Calculated properties

Task: estimate the r2SCAN on r2SCAN+rVV10 geometries result for a C atom (in C8H24N4Ta; bonded to 3 H and N; one of 8 alike) of the adsorbed product of the step Ta(NMe2)5 → Ta(NMe2)4* + NMe2* on adsorbate-free Ru(0001) (coverage 0.99 per nm²) (remark: the product may have lower forms).
Answer: Bader effective charge of carbon in the ground state 0.25 e, QTAIM charge of C in the presence of the core hole, including the hole's charge -0.81 e, core-hole-induced increase in the adsorbate's Bader electron count (overestimates CT) 0.67 and initial-state ΔBE(C 1s) range across like atoms (max − min) 0.49 eV

Q: What does r2SCAN on r2SCAN+rVV10 geometries give for a C atom (in a molecule with no bond to the surface; bonded to 2 H and 2 C; one of 2 alike) of intact adsorbed BuPO3H2 on non-crystalline SiO2 carrying 4.1 Si-CH3 terminations per nm² of surface (coverage 0.69 per nm²) (remark: one small patch, and a learned potential made the glass)?
A: The Bader effective charge of carbon in the ground state is 0.06 e, the QTAIM charge of C in the presence of the core hole, including the hole's charge is -1.05 e, the core-hole-induced increase in the adsorbate's Bader electron count (overestimates CT) is 0.04 and the initial-state ΔBE(C 1s) range across like atoms (max − min) is 0.09 eV.

Q: What does r2SCAN on r2SCAN+rVV10 geometries give for a C atom (in C5HF6O2, which has no bond to the surface; bonded to H and 2 C) of reacted hexafluoroacetylacetone (enol) (split into C5HF6O2 (with no bond to the surface) and H (on N)) on AlN(0001), with NH2 on three in four of the top Al atoms and NH3 on the rest (coverage 1.00 per nm²) (remark: the slab has an unscreened polarization field; other products may be lower)?
A: The Bader effective charge of carbon in the ground state is 0.06 e, the QTAIM charge of C in the presence of the core hole, including the hole's charge is -1.23 e and the core-hole-induced increase in the adsorbate's Bader electron count (overestimates CT) is 0.08.

Task: estimate the r2SCAN on r2SCAN+rVV10 geometries result for a C atom (in C4H10Ga; bonded to 2 H, C and Ga) of reacted GaEt3 (split into C4H10Ga (on Al and O) and C2H5 (on Al)) on clean α-Al2O3(0001) (coverage 0.73 per nm²) (remark: other products may be lower).
Answer: Bader effective charge of carbon in the ground state -0.33 e, QTAIM charge of C in the presence of the core hole, including the hole's charge -1.15 e and core-hole-induced increase in the adsorbate's Bader electron count (overestimates CT) 0.19